Calculated properties

[r2SCAN+rVV10 with HSE06 band edges] Ag(001) bonded to SrF2(111) (fluorite type): n-type Schottky barrier = 3.45 eV